Calculated properties

Task: estimate the HSE06 result for Cs4 P3 (space group Cmcm).
Answer: calculated bandgap energy 0.8 eV

Q: What does r²SCAN give for Cu1 Zn1 Zr2 (space group P4/mmm)?
A: The Zr 4d orbital occupancy per atom is 3.4, the mean energy of the filled zirconium 4d states measured from the Fermi level is -1.74 eV, the Cu 3d orbital occupancy per atom is 9.6, the mean energy of the filled copper 3d states measured from the Fermi level is -3.27 eV, the Zn 3d orbital occupancy per atom is 9.9 and the mean energy of the filled zinc 3d states measured from the Fermi level is -7.24 eV.

Q: What does r²SCAN give for La6AuAl2 (space group P-62m)?
A: The principal component of the electric field gradient at the aluminum site is 3.05 ×10²¹ V/m², the asymmetry parameter η of the Al EFG tensor is 0.06, the unsigned quadrupole coupling constant (QCC) of Al is 10.8 MHz and the highest pure quadrupole resonance frequency of aluminum is 3.24 MHz.

Q: What does r2SCAN+rVV10 give for Cl4 Fr2 Pb1 (space group I4/mmm)?
A: The Pb 6s orbital occupancy per atom is 1.9, the DOS-weighted average of E − E_VBM over occupied Pb 6s states is -6.45 eV, the Pb 6p orbital occupancy per atom is 1.3, the Cl 3p orbital occupancy per atom is 5.6 and the DOS-weighted average of E − E_VBM over occupied Cl 3p states is -2.39 eV.

Task: estimate the r²SCAN result for Mg1 Pt2 Sn2 (space group C2/m).
Answer: distance between the nearest platinum and tin atoms 2.68 Å and distance between the nearest magnesium and platinum atoms 2.84 Å

Task: estimate the HSE06 result for As2 In1 K2 Li1 (space group Cmce).
Answer: calculated minimum vertical gap between the valence and conduction bands 1.45 eV and calculated electronic band gap Eg with SOC included 1.36 eV

Q: What does r2SCAN+rVV10 give for Sc(OH)2Cl (space group P21/m)?
A: The Sc 3d orbital occupancy per atom is 1.1, the DOS-weighted average of E − E_VBM over occupied Sc 3d states is -3.01 eV, the O 2p orbital occupancy per atom is 5.0, the DOS-weighted average of E − E_VBM over occupied O 2p states is -3.40 eV, the H 1s orbital occupancy per atom is 0.3 and the DOS-weighted average of E − E_VBM over occupied H 1s states is -5.99 eV.

Q: What does r²SCAN give for Pt4 Si3 Sn1 Sr2 (space group P4̄m2)?
A: The interband part of Im ε(ω) at a photon energy of 0.5 eV is 51, the interband part of Im ε(ω) at a photon energy of 0.75 eV is 43, the interband part of Im ε(ω) at a photon energy of 1 eV is 47, the interband part of Im ε(ω) at a photon energy of 1.25 eV is 27, the interband part of Im ε(ω) at a photon energy of 1.5 eV is 23 and the interband part of Im ε(ω) at a photon energy of 2 eV is 14.

Q: What does r²SCAN give for Li3 Pu1 Se6 Ti2 (space group C2/m)?
A: The mean Li Bader volume is 3.9 Å³, the mean Pu Bader volume is 20.5 Å³, the mean Ti Bader volume is 10.9 Å³ and the mean Se Bader volume is 32.6 Å³.

Task: estimate the r²SCAN result for BaAuIn (space group P-6m2).
Answer: interband part of Im ε(ω) at a photon energy of 3 eV 2.4 and interband part of Im ε(ω) at a photon energy of 5 eV 6.1

Task: estimate the r²SCAN result for Au4 Bi3 Ga2 (space group C2/m).
Answer: Au 5d PDOS at EF (states/eV/Au atom) 0.093, Ga 4s PDOS at EF (states/eV/Ga atom) 0.11, Ga 4p PDOS at EF (states/eV/Ga atom) 0.31, Bi 6s PDOS at EF (states/eV/Bi atom) 0.023 and Bi 6p PDOS at EF (states/eV/Bi atom) 0.64

Task: estimate the r²SCAN result for Ag1 Au5 Sn6 (space group C2/m).
Answer: intensity reflection coefficient at 450 nm 73 %, intensity reflection coefficient at 550 nm 79 %, intensity reflection coefficient at 633 nm 82 % and intensity reflection coefficient at 650 nm 83 %

Task: estimate the r²SCAN result for Ga1 Pt5 Sc6 (space group P2/m).
Answer: real part of the relative permittivity at 633 nm -5.4 and imaginary permittivity ε″ at 633 nm 8.2

Task: estimate the r²SCAN result for B1 C2 La2 (space group I4/mmm).
Answer: optical absorption per unit volume of a small spherical particle in water between 400 and 700 nm 13 μm²/μm³ and optical absorption per unit volume of a small spherical particle in water between 700 and 1350 nm 18 μm²/μm³

Q: What does r2SCAN+rVV10 give for Bi1 I1 Ra1 Sr1 (space group R3m)?
A: The Bi 6s orbital occupancy per atom is 1.8, the DOS-weighted average of E − E_VBM over occupied Bi 6s states is -9.09 eV, the Bi 6p orbital occupancy per atom is 5.0, the DOS-weighted average of E − E_VBM over occupied Bi 6p states is -0.58 eV, the I 5p orbital occupancy per atom is 5.7 and the DOS-weighted average of E − E_VBM over occupied I 5p states is -3.94 eV.

Task: estimate the r²SCAN result for Pd4 Ta1 Zr1 (space group Cmmm).
Answer: mean Zr Bader volume 12.4 Å³, mean Ta Bader volume 13.9 Å³ and mean Pd Bader volume 18.1 Å³

Task: estimate the r2SCAN+U result for Ba1 Ga1 O5 W1 (space group C2/c).
Answer: effective electron mass at 3° to the c direction 1.7 m₀, electron effective mass me* along the b direction 3.0 m₀ and electron eff. mass (3° off the (100) normal) 6.3 m₀

Q: What does r²SCAN give for Sr6Ca12Mg (space group R-3)?
A: The distance between the nearest calcium and magnesium atoms is 3.80 Å, the distance between the nearest strontium and magnesium atoms is 3.80 Å and the nearest-neighbour Ca–Ca distance is 3.81 Å.

Task: estimate the r2SCAN+rVV10 shifted to the HSE06 gap result for C₁₄H₂₀N₆O₈S₂Zn (space group P1̄).
Answer: refractive index n (λ → ∞) 1.86, high-frequency dielectric constant 3.44, n at 589 nm 1.98, optical birefringence (λ → ∞) 0.565, double refraction for 589 nm light 0.798 and optical absorption edge at 1 μm⁻¹ (direct transitions only) 2.87 eV

Q: What does r2SCAN+rVV10 give for Cs2YbInI6 (space group Fm-3m)?
A: The Cs 5p orbital occupancy per atom is 6.0, the mean energy of the filled cesium 5p states measured from the Fermi level is -8.94 eV, the Yb 5d orbital occupancy per atom is 1.9, the Yb 4f orbital occupancy per atom is 13.6, the mean energy of the filled ytterbium 4f states measured from the Fermi level is -0.81 eV and the In 5s orbital occupancy per atom is 1.6.

Q: What does r2SCAN+rVV10 shifted to the HSE06 gap give for KF·4H2O (space group P21/c)?
A: The refractive index n (λ → ∞) is 1.37, the high-frequency dielectric constant is 1.88, the n at 589 nm is 1.38, the optical birefringence (λ → ∞) is 0.003, the double refraction for 589 nm light is 0.003 and the Abbe number is 91.

Task: estimate the r2SCAN+rVV10 result for Hg1 La1 Rb1 Te3 (space group Cmcm).
Answer: DOS-weighted average of E − E_VBM over occupied Hg 5d states -6.84 eV, Te 5s orbital occupancy per atom 1.8, DOS-weighted average of E − E_VBM over occupied Te 5s states -10.31 eV, Te 5p orbital occupancy per atom 4.8 and DOS-weighted average of E − E_VBM over occupied Te 5p states -1.54 eV

Task: estimate the r2SCAN+U+rVV10 result for Cl8 Cs1 Mn1 Pb2 (space group P1̄).
Answer: distance between the nearest manganese and chlorine atoms 2.30 Å, distance between the nearest lead and chlorine atoms 2.74 Å and distance between the nearest cesium and chlorine atoms 3.46 Å

Task: estimate the r²SCAN result for Au2 Ga3 Zr2 (space group Cmcm).
Answer: CIELAB lightness L* 81, a* -1, b* 1 and CIELAB chroma C* 1